- orthorhombic GeSiCSn (Pmm2, orthorhombic), external pressure of 4.5 GPa: revPBE calculated band gap 0.00 eV
- RbCl (Pm-3m), +0.5% biaxial strain in the (110) plane: GLLB-SC mean electron mass 0.41 electron masses [experiment: unstrained RbCl (phase not stated): electron mass 1.03 m_e (polaron mass, at 5 K or lower, cyclotron resonance)]
- Ga3AlO6 (Cm): PBEsol mean electron mass 0.26 electron masses
- monoclinic Al2TaCo3 (Cm, monoclinic): PBEsol volume 12.5 Å³ per atom
- monoclinic Sn3CdO4 (C2/m, monoclinic): rev-vdW-DF2 density 6.403 g/cm³, mean distance to the nearest neighbour 2.167 Å, lattice constant a 23.43 Å, lattice constant b 4.437 Å, lattice constant c 5.319 Å, β of the conventional cell 92.40 °
- Li2TaNbO6 (C2/m), +2.4% uniaxial strain along [100]: PBE calculated smallest direct gap 3.691 eV
- tetragonal Na4IrO4 (I4/m, tetragonal): PBEsol lowest optical phonon at the zone centre (negative if imaginary) 151.8 cm⁻¹
- rhombohedral Ge3SiO8 (R-3, rhombohedral), +0.8% uniaxial strain parallel to [1-100]: rigid-ion Morse (force field) energy relative to the unstrained cell 0.510 meV/atom, uniaxial stress, positive in tension 2.435 GPa
- Hf3VO8 (Amm2): PBE density 9.090 g/cm³, mean distance to the nearest neighbour 1.998 Å, lattice constant a 3.517 Å, lattice constant b 7.105 Å, lattice constant c 10.45 Å, mean distance from the V site to its 4 nearest neighbours 1.949 Å
- trigonal CdMgSSe (P3m1, trigonal): MACE-MPA-0 (machine-learned potential) volume 26.7 Å³ per atom
- cubic Mn3GaN (Pm-3m, cubic): PBE density of states within about 0.2 eV of the Fermi level 0.729 states/eV per atom, spin polarisation near the Fermi level -29.98 %, largest spin moment on one atom 1.048 μB [experiment: ordered moment 2.34 μB (cubic, for Mn, 4.2 K)]
- LiNbS2 (P-6m2): PBEsol calculated band gap 0.00 eV